Simulation summary

According to DFT-PBEsol, CaF$_{2}$ (111) in Fm$\bar{3}$m (slab thickness = 6.2 Å) has a CBM depth below vacuum of 1.36 eV.